{"formula": "ThAsSe", "sg": "P4/nmm", "xc": "r2SCAN", "shear elastic modulus [GPa]": 44.0, "Young modulus [GPa]": 114, "ν": 0.29, "mass density [g/cm^3]": 8.74, "bulk modulus under hydrostatic loading [GPa]": 90.8, "universal elastic anisotropy index": 0.02}
{"formula": "Ca8Sn2Ge", "sg": "C2/m", "xc": "r2SCAN", "shear elastic modulus [GPa]": 15.5, "Young modulus [GPa]": 39.2, "ν": 0.26, "mass density [g/cm^3]": 2.93, "bulk modulus under hydrostatic loading [GPa]": 25.3, "universal elastic anisotropy index": 2.5}
{"formula": "Zr3CoNiAuAl3", "sg": "P-6", "xc": "r2SCAN", "shear elastic modulus [GPa]": 77.0, "Young modulus [GPa]": 196, "ν": 0.27, "mass density [g/cm^3]": 7.41, "bulk modulus under hydrostatic loading [GPa]": 141, "universal elastic anisotropy index": 0.64}
{"formula": "VO(SeO3)", "sg": "P21/c", "xc": "r2SCAN+U", "shear elastic modulus [GPa]": 34.4, "Young modulus [GPa]": 86.9, "ν": 0.26, "mass density [g/cm^3]": 4.16, "bulk modulus under hydrostatic loading [GPa]": 47.4, "universal elastic anisotropy index": 4.6}
{"formula": "Sc4IrPd2Ag", "sg": "R-3m", "xc": "r2SCAN", "shear elastic modulus [GPa]": 45.4, "Young modulus [GPa]": 121, "ν": 0.33, "mass density [g/cm^3]": 7.98, "bulk modulus under hydrostatic loading [GPa]": 121, "universal elastic anisotropy index": 0.05}
{"formula": "TiMn4Al", "sg": "F-43m", "xc": "r2SCAN", "shear elastic modulus [GPa]": 82.6, "Young modulus [GPa]": 193, "ν": 0.17, "mass density [g/cm^3]": 6.12, "bulk modulus under hydrostatic loading [GPa]": 97.0, "universal elastic anisotropy index": 0.06}
{"formula": "Cs2Nb3O5Cl7", "sg": "C2/c", "xc": "r2SCAN+rVV10", "shear elastic modulus [GPa]": 18.6, "Young modulus [GPa]": 47.5, "ν": 0.28, "mass density [g/cm^3]": 3.64, "bulk modulus under hydrostatic loading [GPa]": 28.9, "universal elastic anisotropy index": 2.2}
{"formula": "Ti3NbS8", "sg": "R-3m", "xc": "r2SCAN+rVV10", "shear elastic modulus [GPa]": 22.5, "Young modulus [GPa]": 57.4, "ν": 0.27, "mass density [g/cm^3]": 3.44, "bulk modulus under hydrostatic loading [GPa]": 33.6, "universal elastic anisotropy index": 11}
{"formula": "La3Ir2Si4", "sg": "C2/m", "xc": "r2SCAN", "shear elastic modulus [GPa]": 43.8, "Young modulus [GPa]": 115, "ν": 0.31, "mass density [g/cm^3]": 7.67, "bulk modulus under hydrostatic loading [GPa]": 99.1, "universal elastic anisotropy index": 0.44}
{"formula": "Mn2VAl", "sg": "Fm-3m", "xc": "r2SCAN", "shear elastic modulus [GPa]": 81.5, "Young modulus [GPa]": 195, "ν": 0.20, "mass density [g/cm^3]": 5.62, "bulk modulus under hydrostatic loading [GPa]": 107, "universal elastic anisotropy index": 1.0}
{"formula": "Mg2WMoO6", "sg": "P1", "xc": "r2SCAN+U", "shear elastic modulus [GPa]": 84.9, "Young modulus [GPa]": 221, "ν": 0.30, "mass density [g/cm^3]": 6.39, "bulk modulus under hydrostatic loading [GPa]": 183, "universal elastic anisotropy index": 0.15}
{"formula": "BaAl2Sb2O7", "sg": "R32", "xc": "r2SCAN", "shear elastic modulus [GPa]": 24.6, "Young modulus [GPa]": 65.1, "ν": 0.32, "mass density [g/cm^3]": 4.39, "bulk modulus under hydrostatic loading [GPa]": 58.9, "universal elastic anisotropy index": 1.1}
{"formula": "Ag3TaSe4", "sg": "P-43m", "xc": "r2SCAN+rVV10", "shear elastic modulus [GPa]": 9.5, "Young modulus [GPa]": 25.1, "ν": 0.32, "mass density [g/cm^3]": 5.85, "bulk modulus under hydrostatic loading [GPa]": 23.6, "universal elastic anisotropy index": 1.9}
{"formula": "KAs4O6Cl", "sg": "P6/mmm", "xc": "r2SCAN+rVV10", "shear elastic modulus [GPa]": 18.5, "Young modulus [GPa]": 49.4, "ν": 0.33, "mass density [g/cm^3]": 3.76, "bulk modulus under hydrostatic loading [GPa]": 36.7, "universal elastic anisotropy index": 20}
{"formula": "ScMgCu2", "sg": "P63/mmc", "xc": "r2SCAN", "shear elastic modulus [GPa]": 36.7, "Young modulus [GPa]": 96.5, "ν": 0.31, "mass density [g/cm^3]": 4.93, "bulk modulus under hydrostatic loading [GPa]": 86.2, "universal elastic anisotropy index": 0.11}
{"formula": "La2InN", "sg": "Cmcm", "xc": "r2SCAN", "shear elastic modulus [GPa]": 32.2, "Young modulus [GPa]": 83.8, "ν": 0.30, "mass density [g/cm^3]": 6.91, "bulk modulus under hydrostatic loading [GPa]": 69.9, "universal elastic anisotropy index": 1.3}